DFT results

## B4 OZn, P substitutional on Zn, in its lowest form at each charge
r2SCAN meta-GGA results
remark: not checked against measurements
relaxation volume (charge +3, Fermi level at the valence band top): 11.7 Å³
relaxation volume (charge +3, Fermi level at the conduction band bottom): 16.6 Å³
slope of the formation energy with tensile biaxial strain in the (001) plane (charge +3, Fermi level at the valence band top): -147 meV/%
slope of the formation energy with tensile strain under uniaxial stress along [100] (charge +3, Fermi level at the valence band top): -39 meV/%

## gas-phase electron-impact dissociative ionization e + TaCl(NH$_{2}$) → Ta(NH$_{2}$)⁺ + Cl + 2e
r²SCAN-D4//ωB97X-D3(BJ) results
remark: not checked against measurements; a ground state's spin is unsure
thermochemical threshold energy at 0 K: 11.89 eV

## the gas-phase dissociation CF → C + F
CCSD(T)//ωB97X-D3(BJ) results
remark: not checked against measurements
bond dissociation energy at 0 K: 5.60 eV

## iPrOH adsorbed on bare W(110), coverage 0.88 per nm², intact
r²SCAN+rVV10 results
remark: this method missed its lab check
adsorption energy (negative if bound): -1.22 eV

## gas-phase reaction Ru(dmbd)(CO)3 → Ru(dmbd)(CO)2 + CO, dmbd: 2,3-dimethylbutadiene
ωB97M-V//PBE0-D3(BJ) results
remark: this method missed its lab check
bond dissociation enthalpy at 298 K: 163.2 kJ/mol
Gibbs energy of reaction at 298 K and 1 bar: 114 kJ/mol
Gibbs energy of reaction at 500 K and 1 bar: 79 kJ/mol
Gibbs energy of reaction at 700 K and 1 bar: 45 kJ/mol

## gaseous Co(iPr-fmd)2, iPr-fmd: N,N'-diisopropylformamidinato
PBE0-D3(BJ) results
dipole moment: 0.01 D
HOMO energy: -5.58 eV
calculated HOMO-LUMO gap: 5.00 eV
zero-point energy: 1132.5 kJ/mol
standard entropy at 298 K: 709 J/(mol K)
harmonic wavenumber of the strongest infrared band: 1630 cm-1

## β-ZrF$_{4}$ (100) facet, reaction Zr* + 4 F* + Ga(NMe2)3(g) → Zr vacancy + ZrF3(NMe2)(g) + GaF(NMe2)2(g) at a top Zr atom (originally bonded to 6 F), 1.54 nm² cell
RPBE//r²SCAN+rVV10 results
remark: r2SCAN+rVV10 missed its lab check on which materials etch
overall reaction energy per atom removed: 0.94 eV

## monoclinic HfO$_{2}$ (space group P2$_{1}$/c, #14), Ir substitutional on Hf, net spin 3 μB at charge +2 and 2 μB at charge +1, in a metastable form at charge +1
HSE06 hybrid DFT results
remark: the spin is unsure; such values missed their lab check
emission width at 0 K (electron capture at charge +2): 0.47 eV

## amorphous Al2O3 with 7.2 OH per nm², reaction Mo(CO)6 → Mo(CO)5* + CO at a full inhibitor layer of HCOOH (bound by HCOOH + OH* → CHO2* + H2O; 4.5 per nm²), less one molecule per cell,, 1.11 nm² cell, gas at 10 Pa
transition-state theory on r²SCAN+rVV10 results
remark: not checked against measurements; one patch of a glass that a learned potential made; the slab has a lower form; with estimated vibrations
log10 of the net rate per site in s⁻¹, ignoring competing reactions (150 °C): -10.3
log10 of the net rate per site in s⁻¹, ignoring competing reactions (250 °C): -8.3
log10 of the net rate per site in s⁻¹, ignoring competing reactions (350 °C): -6.9

## InGaZnO4 (R3m) with Sb on 11.1% of the Ga sites (1.4×10²¹ cm⁻³), crystal with Ga and Zn in separate layers, periodic array of neutral dopants, at the undoped r2SCAN lattice, no spin-orbit coupling
HSE06 on r²SCAN geometries results
remark: not checked against measurements
shift of the valence band edge on doping (aligned at the host's cores): 0.003 eV
spectral weight kept by the valence band edge: 97 %
share of the valence band edge on Sb: 0.2 %

## aqueous cleavage of the Si-Ge bond of Si(OSiH3)(GeH3)2-GeH3 (a cluster model of SiGe under its native oxide) by HF, 3 further explicit waters, etchant at 1 mol/L, an alternative to the lowest path found, associative path
ωB97M-V/SMD//B3LYP-D4 results
remark: this method missed its lab check; ωB97M-V's barriers for Ge and SiGe are far above those from measured etch rates
Gibbs energy barrier at 25 °C (largest rise from the reactants or any minimum reached first): 77.9 kJ/mol

## gas-phase dissociation AlH3(NMe3) → AlH2(NMe3) + H
B2GP-PLYP-D3(BJ)//ωB97X-D3(BJ) results
remark: not checked against measurements
bond dissociation energy at 0 K: 3.70 eV